harmonic transition-state theory on RPBE//rev-vdW-DF2 predicts that the reaction Ru(cod)(CO)3* → Ru(cyclo[CCH2CH2CHCHCH2CH2CH])(CO)3* + H* on Ru(0001) precovered with 7.5 NH per nm² (1.59 nm² cell, cod: 1,5-cyclooctadiene) (remark: the layer has a lower arrangement that the search missed; the barrier may be too high, as the path starts above the reactants' lowest state; the saddle has no imaginary mode on a rigid slab; may be too fast, as any rise to the separated fragments isn't counted) has a log10 of the reaction probability per collision from the gas (300 °C, if the layer doesn't block it) of -20.0.
harmonic transition-state theory on r2SCAN+rVV10//rev-vdW-DF2 predicts that the reaction Mo(PhEt)2* → Mo(PhEt)* + PhEt* on Mo(110) precovered with 9.1 CO per nm² (1.75 nm² cell, PhEt: ethylbenzene) (remark: the same calculation in rev-vdW-DF2 missed its lab check on clean surfaces' barriers; the path may rise further; any barrier to entering the layer is left out; only an estimate, as no saddle converged; may be too fast, as any rise to the separated fragments isn't counted) has a log10 of the reaction probability per collision from the gas (300 °C, if the layer doesn't block it) of 0.0.